Calculated properties

According to TASK, hexagonal WSi$_2$As$_4$ (P$\bar{6}$m2) has a calculated difference between the minimum direct gap and the fundamental gap with the TASK functional of 0.00 eV.
According to r²SCAN, orthorhombic rubidium peroxide (Rb$_2$O$_2$) (Immm) has a modulus of elasticity in shear of 11 GPa and a Young's modulus of 29 GPa.